First-principles data

CuCl, (110) film, about 9 Å thick, with Br for the outermost Cl by HSE06 → E_vac − E_CBM 3.67 eV
InAg3, (111)-oriented slab, approximately 10 Å thick by PBEsol → length of lattice vector a 5.847 Å, mean nearest-neighbour distance 2.899 Å, z_max − z_min of the atomic positions 7.666 Å
hcp Zn (space group P63/mmc), (10-10) surface, 6.8 Å film by RPBE (remark: doubtful: it includes the strain energy of another functional's geometry) → surface energy γ 0.41 J m-2; vs measured: Zn (P63/mmc): mean surface energy 0.83 J/m² (solid at melting point)
Ni3Co3FeGe (space group No. 99), manganese atom occupying an iron lattice site, on 1 of 4 sublattice sites by PBEsol → length of lattice vector a 3.512 Å, length of lattice vector c 6.955 Å, average bond length at the dopant site (12 nearest neighbors) 2.462 Å, relative change in volume per atom -0.177 %
Al3Ga2P2As3 (space group No. 8) by LDA (remark: doubtful) → average electron effective mass 0.33 mₑ
rutile TiO2 (space group P42/mnm), Nb substituting for Ti, 1 in 8 by r²SCAN (remark: doubtful: it includes the strain energy of another functional's geometry) → energy of substitution 2.05 eV
Zr3HfCN3 (space group No. 107), oxygen atom occupying a nitrogen lattice site (next to 1 Hf and 5 Zr), with 8.33% oxygen by r²SCAN → density of electronic states g(E) within roughly 0.4 eV on either side of the Fermi level 0.252 states/eV per atom
AuMg3, (0001)-oriented slab, ≈8 Å thick, Mg → Mn substitution at the outermost Mg sites by LDA → density of electronic states g(E) within roughly 0.2 eV on either side of the Fermi level 0.528 states/eV per atom, spin polarization near EF -6.56 %, largest on-site spin moment 3.905 μ_B